First-principles data

formula & space group & case & theory & remark & result \\
\hline
short-circuited RuAl(110)/Hf$_{0.5}$Zr$_{0.5}$O$_2$(001)/RuAl(110) capacitor with a ferroelectric Pca2_1 film & - & 8 cation planes thick, ordered alloy, CsCl-type RuAl strained to fit the film, abrupt single-domain model, polarization counted from cubic fluorite, at the interface that the polarization points toward & r2SCAN+rVV10 & not checked against measurements; the film reconstructed here & surface density of contacts between the film's Zr and the electrode's Al 6.3 per nm²; d$_{min}$(Zr_film–Al_electrode) 2.79 Å; mean interfacial bond length between film Zr and electrode Al 3.04 Å; surface density of contacts between the film's Hf and the electrode's Al 6.3 per nm²; d$_{min}$(Hf_film–Al_electrode) 2.81 Å; mean interfacial bond length between film Hf and electrode Al 3.18 Å \\
In-Ga-Zn oxide (amorphous, 1:1:2 metal atomic ratio) & - & O atom (of a hydroxyl; neighbours Zn at 2.05 Å (which has 5 O), Zn at 2.06 Å (4 O), In at 2.37 Å (5 O); H at 0.966 Å; 0.97 Å from the defect) at interstitial H (charge +1; as a hydroxyl; nearest metals Zn at 2.5 Å, Zn at 2.6 Å, In at 2.8 Å, Zn at 2.8 Å and Zn at 2.9 Å) & r2SCAN ΔSCF & a learned potential made the glass; without the cell's charged background, about 0.2 eV higher per unit of positive charge & O 1s binding energy relative to the average for oxygen in the defect-free film 1.76 eV \\
transition state of the gas-phase reaction MoOF4 + Si(NH2)4 → MoO(NHSi(NH2)3)F3 + HF & - & singlet path; second reactant: a molecular model of an amino group; surface modeled: silicon nitride & ωB97X-D3(BJ) & - & r_Mo–F (breaking bond) 2.33 Å; Mayer bond order of the scissile molybdenum–fluorine bond 0.37; r_H–N (breaking bond) 1.34 Å; Mayer bond order of the scissile hydrogen–nitrogen bond 0.34; incipient Mo–N bond distance 2.05 Å; BO_Mayer(Mo–N) of the forming bond 0.82 \\
oxygen vacancy in amorphous In–Ga–Zn–O (In:Ga:Zn = 4:2:3) & - & average over samples, Fermi energy at the conduction band bottom, with respect to ½O$_2$ & DFT-r2SCAN & a learned potential made the glass; not checked against measurements & formation energy E^f[X^q] of the lowest-energy site, q = +2 1.73 eV; formation energy E^f[X^q] of the lowest-energy site, q = 0 2.63 eV \\
TiPt$_8$ & I4/mmm & crystal structure from r2SCAN & LAK & - & Fermi velocity averaged over the Fermi surface 5.55 ×10⁵ m/s \\
Zn at the Σ17 (410)[001] symmetric tilt grain boundary in fcc Cu & - & substituting for Cu 1.9 Å from the boundary plane, one solute atom per 0.79 nm² & DFT-r2SCAN & this method missed its lab check & ΔE$_{seg}$ (bulk Cu substitutional reference, negative = exothermic segregation) -0.01 eV \\
AlN & P63mc & wurtzite structure, in biaxial tension in (11-20), equal strains in the plane, free along its normal & RPBE & - & average biaxial true stress at 0.8% equibiaxial strain 3.07 GPa; average biaxial true stress at 2% equibiaxial strain 7.58 GPa; average biaxial true stress at 4% equibiaxial strain 14.7 GPa; average biaxial true stress at 6% equibiaxial strain 20.9 GPa; average biaxial true stress at 8% equibiaxial strain 26.3 GPa; average biaxial true stress at 10% equibiaxial strain 30.5 GPa \\
an isolated pair of neutral Mg and Cu atoms & - & lowest electronic state found, relative to the separate atoms & scalar-relativistic Hartree-Fock & not checked against measurements & energy relative to the separated atoms at R = 0.45 Å 939.7 eV; energy relative to the separated atoms at R = 0.5 Å 690.0 eV; energy relative to the separated atoms at R = 0.6 Å 395.9 eV; energy relative to the separated atoms at R = 0.7 Å 241.5 eV; energy relative to the separated atoms at R = 0.8 Å 147.5 eV; energy relative to the separated atoms at R = 0.9 Å 88.99 eV \\